Calculated properties

LDA predicts that Pt2Ir2SiGe3 (Pm) (remark: doubtful: it includes the strain energy of another functional's geometry) has an energy of formation of -0.5 eV/atom.